Computed values

Task: estimate the r²SCAN+rVV10 result for HF/β-Ga2O3(010) (reconstructed, initially bare, HF coverage 5.1 nm⁻²) (1.37 nm² supercell) (remark: a rebuilt layer, which a real surface needn't reach; from a provisional projection).
Answer: mean H-O ICOHP (added H bonded to 1 O) -9.10 eV and mean H-O bond order ICOBI (added H bonded to 1 O) 0.74

Q: What does r2SCAN give for interstitial Ta in monoclinic HfO2 (P21/c) (remark: the spin is unsure; a lower state may be missing)?
A: The unpaired electrons (charge +5) is 0.0, the unpaired electrons (charge +4) is 1, the unpaired electrons (charge +2) is 1, the unpaired electrons (charge +1) is 0.0, the unpaired electrons (charge 0) is 1 and the unpaired electrons (charge -1) is 0.0.

Task: estimate the r2SCAN result for Si incorporated on the N sublattice (Si_{N}) in wurtzite aluminum nitride (total spin moment of 2 μB in the +3 charge state and 3 μB in the +2 charge state) (remark: one charge is never the lowest (negative U); the spin is unsure; a lower electronic state was found; such values missed their lab check).
Answer: relaxation energy (charge +3, from the geometry of charge +2) 1.27 eV and relaxation energy (charge +2, from the geometry of charge +3) 2.28 eV

Task: estimate the transition-state theory on HSE06-D3(BJ)//r²SCAN+rVV10 result for the etch step (*Si)SiH(OH)2 + HF(g) + H2O(g) → *SiH + H2O(g) + SiHF(OH)2(g) (HF breaking the last Si-Si back bond, with H2O as the proton's relay) on H-terminated Si(111) with one H per top-layer Si atom (1.15 nm² supercell) (remark: r2SCAN+rVV10 missed its lab check on barriers; a lower path may exist).
Answer: log10 of the rate constant of crossing the barrier in s⁻¹ (from the adsorbed state, 25 °C) -19.3, log10 of the rate constant of crossing the barrier in s⁻¹ (from the adsorbed state, 250 °C) -6.1 and log10 of the rate constant of crossing the barrier in s⁻¹ (from the adsorbed state, 600 °C) 0.9

Task: estimate the r²SCAN ΔSCF result for a Zn atom (neighbours O at 1.86, 1.87, 1.94 and 2.34 Å; nearest metal In at 3.03 Å) in a-InGaZnO4 (cooling rate 270 K/ps) (defect-free quenched configuration #8) (remark: not checked against measurements; a learned potential made the glass).
Answer: core-level Zn 2p binding-energy shift (relative to its element's mean in the defect-free film) -0.12 eV

Q: What does ωB97M-V without VV10//ωB97X-D3(BJ) give for gaseous PtF3 (name: platinum trifluoride)?
A: The dipole moment is 2.89 D.

Task: estimate the transition-state theory on r²SCAN+rVV10 result for the reaction N-H* + Mo(NtBu)2(NMe2)2 → N-Mo(NtBu)2(NMe2)* + HNMe2 (Mo(NtBu)2(NMe2)2 = bis(tert-butylimido)bis(dimethylamido)molybdenum) on amorphous Si3N4 with 4.3×10¹⁴ cm⁻² NH2 and 4.3×10¹⁴ cm⁻² NH (2.33 nm² periodic slab, gas held at 10 Pa) (remark: this method missed its lab check on sticking probabilities; its edge-sharing tetrahedra may be unusually reactive; one patch of a glass that a learned potential made; the slab has a lower form).
Answer: Arrhenius activation energy of the reaction from the adsorbed state (250 °C) 0.63 eV, log10 of the prefactor of the reaction from the adsorbed state in s⁻¹ (250 °C) 10.0, log10 of the rate constant of the reaction from the adsorbed state in s⁻¹ (250 °C) 3.9, log10 of the reverse rate constant in s⁻¹ (250 °C) 11.8 and log10 of the reaction probability per collision (250 °C) -5.5

Task: estimate the transition-state theory on optB88-vdW//r²SCAN+rVV10 result for the reaction C6H6 → C6H5* + H* (by C-H scission) on bare Mo(110) (1.12 nm² cell, gas at 10 Pa) (remark: r2SCAN+rVV10 missed its lab check on sticking probabilities; assumes that the H is carried off).
Answer: log10 of the net rate per site in s⁻¹, ignoring competing reactions (150 °C) 4.1, log10 of the net rate per site in s⁻¹, ignoring competing reactions (250 °C) 4.4, log10 of the net rate per site in s⁻¹, ignoring competing reactions (350 °C) 4.4 and log10 of the net rate per site in s⁻¹, ignoring competing reactions (450 °C) 4.3

Task: estimate the PBEsol result for wurtzite-type ZnO ((0001) film, +3% biaxial strain, single-domain) (remark: not checked against measurements).
Answer: piezoelectric constant e33 1.71 C/m², piezoelectric constant e31 -0.37 C/m², piezoelectric constant e15 -0.39 C/m² and piezoelectric constant e31,f of a clamped film -1.42 C/m²

Q: What does scalar-relativistic r²SCAN give for an isolated pair of neutral Li and Ag atoms (lowest electronic state found, spin-unrestricted)?
A: The net number of unpaired spins (0.8 Å apart) is 0.00, the net number of unpaired spins (0.9 Å apart) is 0.00, the net number of unpaired spins (1 Å apart) is 0.00, the net number of unpaired spins (1.1 Å apart) is 0.00, the net number of unpaired spins (1.2 Å apart) is 0.00 and the net number of unpaired spins (1.3 Å apart) is 0.00.

Q: What does r2SCAN give for a Ni interstitial defect (Ni_{i}) in cubic boron arsenide (F-43m)?
A: The Bader charge of the Ni atom (defect charge 0) is 0.15 e.

Task: estimate the rev-vdW-DF2 result for the reaction Ti(CH3)2(Cp)* → Ti(CH3)(Cp)* + CH3* on Al-terminated Al3Ti(110) (remark: this method puts whole depositions too far uphill).
Answer: reaction energy (each species adsorbed separately) -0.08 eV

Q: What does r²SCAN+rVV10 give for polar orthorhombic (Pca21) ZrO2 with K on 6.25% of the cation sites and compensating vacancies on 4.69% of the O sites (zero external stress, random alloy modelled by one Zr30K2O61 SQS) (remark: not checked against measurements; a more distorted form of the stress-free polar phase is lower)?
A: The lattice constant a is 5.288 Å, the lattice constant b is 5.047 Å and the lattice constant c is 5.140 Å.

Task: estimate the r²SCAN+rVV10//rev-vdW-DF2 result for the reaction Ru(CH3)Cp(CO)2(g) + 8 CH3CH(CH3)OH(g) → Ru(s) + 8 CH3C(CH2)OH(g) + 2 CO(g) + 6 CH4(g) (remark: this method missed its lab check, putting depositions too far uphill).
Answer: electronic reaction energy 5.13 eV, reaction free energy with each gas at 1 bar (200 °C) -0.56 eV, reaction free energy with each gas at 1 bar (300 °C) -1.59 eV and reaction free energy with each gas at 1 bar (400 °C) -2.62 eV

Task: estimate the rev-vdW-DF2//PBE0-D3(BJ) result for the gas-phase reaction BHCl2 → BCl + HCl (remark: not checked against measurements).
Answer: reaction enthalpy at 298 K 350.5 kJ/mol

Q: What does RPBE give for Bi3 cluster on W(110) (lowest-lying isomer found, unreacted with the support) (remark: the same calculation in r2SCAN+rVV10 missed its lab check)?
A: The binding energy per atom against isolated adatoms (positive if bound) is -0.10 eV, the energy to detach one atom as an isolated adatom is -0.17 eV and the binding energy per atom against free atoms (positive if bound) is 3.67 eV.

Task: estimate the scalar-relativistic MP2 result for an isolated neutral Sc–W atom pair (lowest-lying state found, measured from the free-atom dissociation limit) (remark: not checked against measurements; lacks spin-orbit coupling, which matters here).
Answer: interaction energy (1 Å apart) 129.9 eV, interaction energy (1.1 Å apart) 79.28 eV, interaction energy (1.2 Å apart) 48.01 eV and interaction energy (1.3 Å apart) 27.86 eV

Task: estimate the scalar-relativistic r²SCAN result for an isolated neutral Nb–Sb atom pair (Φ = V/V_C, with V_C the bare-nucleus Coulomb repulsion, lowest electronic state found) (remark: not checked against measurements).
Answer: screening function (0.8 Å apart) 0.0160, screening function (0.9 Å apart) 0.0112, screening function (1 Å apart) 0.00811, screening function (1.1 Å apart) 0.00596, screening function (1.2 Å apart) 0.00440 and screening function (1.3 Å apart) 0.00321

Q: What does transition-state theory on ωB97M-V//r²SCAN+rVV10 give for the reaction O-H* + MoO2Cl2 → O-MoO2Cl* + HCl at a full inhibitor layer of butylphosphonic acid (bound by BuPO3H2 + OH* → PC4H10O3* + H2O; 3.4 per nm²), less one molecule per cell, on amorphous SiO2 with 4.1 OH per nm² (1.45 nm² cell, gas at 10 Pa) (remark: not checked against measurements; an unconfirmed saddle; one patch of a glass that a learned potential made; the separated products may be too high; the slab has a lower form; with estimated vibrations)?
A: The log10 of the net rate per site in s⁻¹, ignoring competing reactions (250 °C) is 0.5, the log10 of the net rate per site in s⁻¹, ignoring competing reactions (400 °C) is 0.3 and the log10 of the net rate per site in s⁻¹, ignoring competing reactions (550 °C) is 0.2.

Task: estimate the rev-vdW-DF2 result for the reaction iPr-dad* → CH3CH(CH3)NCHCHNC(CH3)CH3* + H* on Ni/Si-terminated NiSi(111) (iPr-dad: 1,4-diisopropyl-1,4-diazabutadiene) (remark: this method missed its lab check; the surface itself rearranges).
Answer: activation barrier from the adsorbed reactant 1.35 eV

Task: estimate the r²SCAN+rVV10 result for t-phase ZrO2 (P42/nmc) with 12.5% La (cation-site basis) and 3.12% compensating O vacancies (O-site basis) (+2% biaxial strain relative to the polar phase's (001) plane, lowest-energy orientation for this phase, one Zr28La4O62 SQS cell) (remark: the tetragonal cell is distorted, and is tetragonal only on average).
Answer: density 5.914 g/cm³ and effective polar phonon frequency 252 cm-1

Q: What does r²SCAN+rVV10//rev-vdW-DF2 give for the elementary step SiH2Cl2* + * → SiH2Cl* + Cl* on C54-TiSi2(111) with Si termination (remark: not checked against measurements)?
A: The reaction energy (each species adsorbed separately) is -0.25 eV.

Task: estimate the rev-vdW-DF2 result for atomic C adsorbed on Al/Ni-terminated NiAl(110).
Answer: shortest bond from adsorbate C to surface Ni 1.83 Å and shortest bond from adsorbate C to surface Al 2.04 Å

Q: What does scalar-relativistic r²SCAN give for an isolated neutral I–Ir atom pair (best candidate found for the electronic ground state)?
A: The highest occupied orbital energy (1.5 Å apart) is -5.25 eV, the highest occupied orbital energy (1.6 Å apart) is -5.27 eV, the highest occupied orbital energy (1.8 Å apart) is -5.10 eV, the highest occupied orbital energy (2 Å apart) is -4.82 eV and the highest occupied orbital energy (2.2 Å apart) is -5.12 eV.